Calculated properties

Compound & System & Theory & Density [g/cm³] & Mean distance to the nearest neighbour [Å] & Shortest distance from Co to its first shell of neighbours [Å] & Longest distance from Co to its first shell of neighbours [Å] & Mean transverse strain [%] \\
\hline
L12-ordered CoPt3 & uniaxially strained by +1% along [001] & DFT-PBEsol & 19.01 & 2.698 & 2.698 & 2.716 & -0.343 \\